[hybrid DFT (HSE06)] D024 TiPd₃, substitutional tungsten impurity at the palladium site (site 2 of 2), 1 of 36 replaced (remark: doubtful: it includes the strain energy of another functional's geometry): substitutional energy = 2.75 eV
[HSEsol+SOC] monoclinic LuYO₄ in Cm, no. 8: theoretical energy band gap = 5.69 eV
[DFT (r2SCAN)] WIr2Al in P4/mmm, (110) surface, 8.0 Å film: mean distance to the closest neighbouring atom = 2.559 Å, vertical distance between the film's topmost and bottommost nuclei = 6.528 Å, shortest nearest-neighbor distance = 2.478 Å
[hybrid DFT (HSE06)] monoclinic Sn₂PtSe₆ in C2/m, no. 12, freestanding sheet, 1-layer slab (remark: doubtful: this k-mesh is coarse for a metal): E_vac − E_VBM = 6.21 eV
[DFT-PBEsol] tetragonal Cs₂OsO₂Cl₄ in I4/mmm, no. 139 (remark: without LO-TO splitting): maximum zone-center phonon frequency (no LO-TO splitting) = 930 cm-1
[BEEF-vdW] YNbO4 in P2/c, (010) surface, 16.2 Å film: E_vac − E_VBM = 7.35 eV
[DFT (r2SCAN)] tetragonal RuIr₄ in I4/m, no. 87, (110) slab, 12.8 Å thin film: mean distance to the closest neighbouring atom = 2.629 Å, vertical distance between the film's topmost and bottommost nuclei = 11.65 Å, shortest nearest-neighbor distance = 2.568 Å
[DFT-PBEsol] tetragonal Sr₂Mg₄Sn₃Bi in P4̄m2, no. 115, neutral vacant strontium site, 30-atom host supercell: average DOS within approximately ±0.4 eV of the Fermi level = 0.278 states/eV per atom